* protolytic ligand exchange Zr(N(CH3)2)4 + N2H4 → Zr(N(CH3)2)3(NH2NH) + HN(CH3)2 in the gas phase: ωB97X-D3(BJ) entropy of reaction at 298 K and 1 bar 5.7 J/(mol K), ZPE contribution to the enthalpy of reaction 2.7 kJ/mol
* alpha-alumina, N_O-Zr_Al pair, charge -1, spin 1/2, about C1 symmetry, nucleus: Al with 6 O at 1.84 to 2.00 Å, 3.47 Å from the atom with the most spin: PBEsol on HSE06 geometries (remark: the isotropic part lacks core polarization) isotropic component of the aluminum-27 hyperfine interaction 24.8 MHz, ²⁷Al anisotropic hyperfine constant b (A∥ = a + 2b) 1.47 MHz
* adsorbed CH3CH(CH3)OH on Ru(0001) with preadsorbed F at 11.8 atoms/nm², surface cell area 1.02 nm²: r2SCAN+rVV10//rev-vdW-DF2 (remark: the same calculation in rev-vdW-DF2 missed its lab check on clean surfaces) adsorption energy (negative values indicate binding) -1.68 eV, weakening of adsorption relative to the clean surface (positive if weaker) -0.57 eV
* clean monoclinic ZrO2(001) surface, etch step *ZrF3 + HF(g) → *ZrF3-F + H (on 1 F) (HF splitting its H-F bond; once the site has reacted with 3 HF), 1.07 nm² surface cell: rev-vdW-DF2//r2SCAN+rVV10 (remark: not checked against measurements; the surface is metastable, as it has a lower form) initial-state adsorption energy E_ad (negative for binding) -0.61 eV, reaction energy of the same dissociation, from separated reactants to the lowest product found (bonding may differ from the equation) -0.06 eV
* a-SiOCN containing 11 at.% H (Si40O40N18C10H14 cell), reaction Si-O + HBr → Si-Br + H-O of one molecule with one Si-O bond, attack on Si bonded to 3 O and 1 N, cleaving one typical 1.62 Å bond to O that bridges 2 Si at 120°: transition-state theory on r2SCAN+rVV10 (remark: not checked against measurements; the glass is a bond-switching model; the highest of 2 saddles; the attacked bond doesn't fully break; the search may have missed a lower form; no tunnelling or back reaction) base-10 logarithm of the ZPE-inclusive rate prefactor in s⁻¹ at 900 °C 12.2
* InGaZnO4 (P2/m), N on O's site next to Sn on Ga's site, with its cations ordered, on the O site with 2 Ga + 2 Zn neighbours at a mean 2.03 Å, net spin 1 μB at charge +1 and 0 μB at charge 0, in a metastable form at charge 0: HISS (remark: this method missed its lab check) (+/0) defect level above the top of the valence band 1.99 eV, (+/0) defect level below the bottom of the conduction band 2.05 eV
* Al at the [1-10] Σ19 (331) symmetric tilt GB in fcc Cu, 0.9 solute atoms/nm²: RPBE (remark: the same calculation in r2SCAN missed its lab check) E_seg at the most stable site (reference: most stable site in bulk Cu, negative = bound) -0.06 eV
* clean m-HfO2(-111), N atom (bonded to H, N and C) of intact adsorbed benzotriazole, 0.76 nm⁻² coverage: PBEsol ΔSCF on r2SCAN+rVV10 geometries (remark: not checked against measurements; at best metastable, as a reacted form is lower) core-level N 1s binding-energy shift (relative to N bonded to H, C and N in gaseous benzotriazole) 0.70 eV
* α-cristobalite SiO2(101) slab bearing 4.9 single silanols (≡Si-OH) per square nanometer of surface, band of the bend of OH bonded to Si (the highest in wavenumber of 3 such; one mode per cell) at the reacting site before the step O-Ru(C5H5)(CO)2* + H2O → O-Ru(OH)(CO)2* + CpH (earlier: RuCpEt(CO)2 binds at O-H and loses Et as C2H6), cell area 1.6 nm²: rev-vdW-DF2 (remark: not checked against measurements) out-of-plane IR intensity per cell 43 km/mol
* wurtzite ZnO with Be on 25% of the cation sites, (0001) film at -2% biaxial strain, one quasi-random Zn36Be12O48 cell, lowest unconstrained path found for polarization reversal in 48 formula units: HSE06 on r2SCAN+rVV10 geometries (remark: not checked against measurements) polarisation switching barrier 40.1 meV per formula unit
* vanadium on Mo's site beside O on Te's site in free-standing monolayer 2H-MoTe2: dielectric-dependent range-separated hybrid r2SCAN (remark: a charge is only barely stable; such values missed their lab check) (+/0) defect level above the top of the valence band 0.08 eV, (+/0) defect level below the bottom of the conduction band 1.82 eV, vacuum-aligned ε(+1/0) -5.32 eV
* As2Se3 (amorphous), reaction Se-Se + HF → Se-F + H-Se of one molecule with one Se-Se bond, one bond, 2.35 Å, low-TS site, attacked Se: 1 Se, 1 As, leaving Se: 1 Se, 1 As, at 92° to the bond: PBE0-D3(BJ) on r2SCAN+rVV10 geometries (remark: barely checked against measurements; a learned potential made the glass; other bonds change too; probably about 0.2 eV too low, to judge by coupled cluster on molecules; the highest of 2 saddles; the attacked bond doesn't fully break; a higher saddle may lie on the way) E_TS (vs. free gas + empty glass) 1.77 eV, E_a (from the molecule's lowest state next to the bond) 2.13 eV
* As dangling bond (backed by one As, one Ga and one In) with added NH2 near the interface of Al2O3 on As-terminated In0.5Ga0.5As(001), distance from interface 1 0.9 Å, within In0.5Ga0.5As, upper (001) face ending in As and adjoining Al2O3: DFT (r2SCAN) (remark: one site in one model; the site was built around H, so may be tight; a lower structure may be missing; the passivant also bonds to other atoms; its depth differs with its charge; not checked against measurements) E_b (positive = bound) vs. free NH2 radical, E_F = E_VBM of In0.5Ga0.5As 2.83 eV, binding energy relative to an isolated NH2 radical (positive if bound), E_F at the middle of the In0.5Ga0.5As gap 2.73 eV, ΔE_b (positive if bound) relative to a free NH2 radical for E_F = E_CBM(In0.5Ga0.5As) 2.64 eV
* Ni at the Σ9 (114)[1-10] symmetric tilt boundary in face-centred cubic Rh, solute in place of Rh, solute density per area 3.26 nm⁻²: DFT (LDA) (remark: the functionals differ on the solute's moment) magnetic moment at the Ni solute site 0.00 Bohr magnetons
* hexagonal lanthanum oxide (P-3m1), Cu_La, charge +2, spin 1, about C1 symmetry, nucleus: O with 3 La at 2.28 to 2.36 Å, 3.23 Å from the atom with the most spin: DD-PBE0 on HSE06 geometries (remark: a lower, rearranged state exists) isotropic hyperfine interaction with the oxygen-17 nucleus -3.53 MHz, ¹⁷O anisotropic hfi parameter (A∥ − a)/2 -3.83 MHz, e²qQ/h for ¹⁷O -1.83 MHz, spin density integrated over the atom's Voronoi cell 0.053 electrons
* fluorinated wurtzite ZnO(10-10), with 11.9 F per nm², ligand transfer F* + SiCl3(CH3) → Cl* + SiFCl2(CH3), which hands Cl to a top Zn atom (originally bonded to 4 F and 1 O), 1.34 nm² cell: rev-vdW-DF2//r2SCAN+rVV10 (remark: r2SCAN+rVV10 missed its lab check on barriers; a more strongly bound state lies off this path; the surface is metastable, as it has a lower form) overall barrier including desorption (largest rise from any state to a later one) 0.60 eV